Relaxed structures from a DFT study of Mo(CO)6 adsorbed on bare monoclinic HfO2(001)

They can include metastable forms and reference structures, such as a clean host or a free molecule. Learned potentials proposed many of the starting structures, and made any amorphous part.

A slab (C6Hf32MoO70), relaxed in r2SCAN+rVV10 with the first 24 atoms held:
109
Lattice="10.179 0 0 0 10.3684 0 0 0 31" pbc="T T F"
O 4.043 3.686 5
O 9.132 3.686 5
O 4.043 8.87 5
O 9.132 8.87 5
O 1.29 1.035 5.263
O 6.38 1.035 5.263
O 1.29 6.219 5.263
O 6.38 6.219 5.263
Hf 2.806 4.949 5.895
Hf 7.896 4.949 5.895
Hf 2.806 10.133 5.895
Hf 7.896 10.133 5.895
Hf 0.106 2.399 6.099
Hf 5.196 2.399 6.099
Hf 0.106 7.583 6.099
Hf 5.196 7.583 6.099
O 1.55 3.67 6.667
O 6.64 3.67 6.667
O 1.55 8.854 6.667
O 6.64 8.854 6.667
O 3.633 1.3 6.998
O 8.723 1.3 6.998
O 3.633 6.484 6.998
O 8.723 6.484 6.998
O 3.933 3.967 7.582
O 9.022 3.969 7.561
O 3.927 9.153 7.589
O 9.013 9.15 7.595
O 0.87 1.595 7.986
O 5.963 1.593 7.982
O 0.871 6.784 7.995
O 5.962 6.781 8.002
Hf 2.482 2.79 8.458
Hf 7.573 2.796 8.451
Hf 2.471 7.989 8.464
Hf 7.555 7.999 8.482
Hf 4.749 0.236 8.819
Hf 9.841 0.228 8.825
Hf 4.754 5.406 8.829
Hf 9.827 5.413 8.809
O 1.24 4.18 9.263
O 6.322 4.158 9.295
O 1.226 9.336 9.3
O 6.306 9.343 9.308
O 3.189 1.278 9.698
O 8.284 1.288 9.702
O 3.175 6.478 9.742
O 8.254 6.473 9.753
O 8.718 3.843 10.102
O 3.618 3.844 10.16
O 3.567 8.995 10.192
O 8.647 8.996 10.204
O 0.491 1.003 10.648
O 5.582 1.027 10.648
O 0.41 6.152 10.685
O 5.509 6.162 10.702
Hf 7.188 4.946 11.084
Hf 2.059 4.952 11.053
Hf 2.046 10.116 11.091
Hf 7.144 10.128 11.104
Hf 9.5 2.466 11.441
Hf 4.449 2.466 11.476
Hf 4.262 7.529 11.502
Hf 9.332 7.496 11.542
O 1.001 3.528 11.921
O 0.666 8.853 11.948
O 6.046 3.591 11.975
O 5.748 8.869 11.964
O 2.932 1.27 12.29
O 8.034 1.26 12.29
O 2.669 6.436 12.378
O 7.705 6.449 12.417
O 8.503 3.896 12.707
O 3.389 3.89 12.862
O 3.046 9.098 12.864
O 8.127 9.104 12.864
O 0.201 1.621 13.34
O 5.29 1.63 13.352
O 5.017 6.733 13.421
O 10.076 6.756 13.37
Hf 1.936 2.556 13.657
Hf 7.038 2.664 13.722
Hf 1.361 8.055 13.805
Hf 6.519 8.061 13.825
Hf 4.085 0.173 13.951
Hf 9.139 0.189 13.95
Hf 3.533 5.605 14.117
Hf 8.495 5.521 14.243
O 1.725 4.288 14.8
O 7.006 4.291 14.774
O 0.341 9.399 14.769
O 5.439 9.383 14.779
O 2.834 1.313 14.918
O 7.931 1.321 14.929
O 2.513 6.975 15
O 7.666 7.088 15.057
O 9.924 4.811 15.569
C 0.941 4.539 15.893
O 4.27 4.812 16.053
C 3.454 4.663 16.917
C 1.98 2.417 17.921
Mo 1.804 4.476 17.902
O 2.1 1.286 17.983
C 1.62 6.528 17.982
O 1.516 7.662 18.028
C 9.962 4.303 18.457
O 8.849 4.212 18.664
C 2.594 4.502 19.802
O 3.052 4.531 20.848
